First-principles data

## monoclinic nickel boride NiB (C2/c), substitutional Al on the B site (AlB), 1/16 substitution
r2SCAN+SOC results
mean density of states in a window of roughly ±0.4 eV centred on E$_F$: 0.435 states/eV per atom

## monoclinic Al$_3$PSb$_2$ (Pm), substitutional As on the Sb site (AsSb) (site 4 of 4), 1/16 substitution
r2SCAN results
unit-cell parameter a: 7.249 angstrom
cell length b: 4.183 angstrom
c-axis length: 10.24 angstrom
mean dopant–neighbour distance over the 4 closest atoms: 2.507 angstrom
volume change per atom: -1.010 %

## CaLaPd4Ge2 (P-6m2), (11-20) surface, 10.9 Å film
r2SCAN+SOC results
mean density of states in a window of roughly ±0.2 eV centred on E$_F$: 0.605 states/eV per atom

## orthorhombic intermetallic Fe$_5$Ir (Cmmm), (010) slab, 17.3 Å thick layer
HSE06 results
mean density of states in a window of roughly ±0.2 eV centred on E$_F$: 0.313 states/eV per atom
spin polarization near E$_F$: -12.22 %
max. atomic spin moment m$_s$: 3.465 μ_B

## tetragonal lanthanum rhenium oxide La$_2$ReO$_5$ (I4/m), (100) slab, 8.9 Å thick layer
PBEsol results
calculated band gap: 0.85 eV

## hexagonal intermetallic MgPdGa (P$\bar{6}$2m)
SOGGA results
remark: doubtful: it includes the strain energy of another functional's geometry
E$_f$: -0.57 eV/atom

## monoclinic calcium lanthanum copper telluride CaLaCuTe$_3$ (P2$_1$/m), (010) slab, 6.4 Å thick layer
LDA results
electron affinity: 4.00 eV

## intermetallic LaYRuCu, (110)-oriented slab, thickness ≈ 7 Å
PBEsol results
mean density of states in a window of roughly ±0.2 eV centred on E$_F$: 0.711 states/eV per atom